According to r2SCAN+rVV10, tetragonal Au2MoO4(CO2) [I-4c2, tetragonal] has a volume of 15.9 Å³/atom.
According to r2SCAN, hexagonal Ba2NdTi3H3O6 [P63/mmc, hexagonal] has a volume of 12.7 Å³/atom.
According to r2SCAN+rVV10, monoclinic Ni3Ga2Sb4 [P21/c, monoclinic] has a volume of 18.7 Å³/atom.
According to a learned potential, quasi-harmonic to first order, on a structure that the potential relaxed and DFT didn't, Mg3VO4 [Pm-3m] has a thermal expansion along c at 300 K by a learned potential of 9.6 10⁻⁶/K.
According to r2SCAN, GeRu2O6 [Immm] has a volume of 9.1 Å³/atom.
According to r2SCAN+U, tetragonal CoGaNbO6 [P42nm, tetragonal] has a density of 5.79 g/cm³ and an energy above competing phases of 123 meV/atom.
According to r2SCAN+U+rVV10, tetragonal PbMnZrO5 [P4/nmm, tetragonal] has a volume of 14.7 Å³/atom.
According to r2SCAN+DMFT at 600 K, paramontroseite VO2 has a magnetic ions' share of the states at the poorer edge of the gap by DMFT, taken as 0 if there is no gap or a wide band sets it of 0.00 %.
According to r2SCAN, tetragonal V2CuSn [P4mm, tetragonal] has a density of 7.70 g/cm³, an energy above competing phases of 146 meV/atom, a cohesive energy of 4.11 eV/atom and a states at Fermi level of 0.24 per eV per atom.
At the r2SCAN level, monoclinic Ti2Ga2N [C2/m, monoclinic] shows a volume of 13.6 Å³/atom.
At the r2SCAN level, rhombohedral Mg2NiTi5N8 [R-3m, rhombohedral] shows a bulk modulus of 241 GPa.
At the r2SCAN level, orthorhombic HfInGa2 [Pmm2, orthorhombic] (spin polarisation off) shows a volume of 19.7 Å³/atom.
At the r2SCAN level, cubic Fe3CoRh4 [Im-3m, cubic] shows a net moment of 2.04 μB/atom.
According to r2SCAN, monoclinic Ti2CrSn4 [C2/c, monoclinic] has an energy of formation of -0.18 eV/atom.
At the r2SCAN level, monoclinic YCu2O4 [C2/c, monoclinic] shows a largest atomic moment of 0.57 μB, a magnetisation of 0.00 T and a lead of parallel spins over the best other order of -4 meV per magnetic atom.
At the r2SCAN level, BeSiN2 [P3m1] shows a bulk modulus of 276 GPa.
According to r2SCAN, triclinic MgNb2Si [P-1, triclinic] has a density of 5.56 g/cm³, an energy above competing phases of 70 meV/atom, a cohesive energy of 5.23 eV/atom and a states at Fermi level of 0.54 per eV per atom.
According to r2SCAN, CaGeO3 [I41/a] has a net moment of 0.00 μB/atom.
At the r2SCAN level, SrNdCo3 [Cmc21] shows a density of 6.69 g/cm³ and a states at Fermi level of 0.457 per eV per atom.
At the r2SCAN+rVV10 level, orthorhombic AcSbS3 [Pna21, orthorhombic] shows an energy of formation of -1.46 eV/atom.
According to r2SCAN, rhombohedral Ta5BN2 [R-3m, rhombohedral] has a calculated band gap of 0.00 eV.
According to r2SCAN, MnAs [P63/mmc] has a density of 6.03 g/cm³, an energy above competing phases of 30 meV/atom, a cohesive energy of 3.47 eV/atom and a states at Fermi level of 0.30 per eV per atom. In the lab, MnAs (phase not stated) shows a density of 6.18 g/cm³ (hexagonal).
At the r2SCAN+rVV10 level, orthorhombic AgGaNb2S5 [Pmmm, orthorhombic] shows a volume of 18.6 Å³/atom.
At the r2SCAN+U level, CoRuBO5 [P4/nmm] shows a density of 4.42 g/cm³ and an energy above competing phases of 212 meV/atom.